DFT results

[r2SCAN meta-GGA] SrLaMgZn [F-43m]: formation enthalpy = -0.11 eV/atom
[r2SCAN+rVV10] KTaSBr4 [C2]: formation enthalpy = -1.31 eV/atom
[r2SCAN meta-GGA] BaNd2In2O7 [P42/mnm]: formation enthalpy = -2.78 eV/atom
[r2SCAN+rVV10] KNaLiBr3 [P21/m]: formation enthalpy = -1.80 eV/atom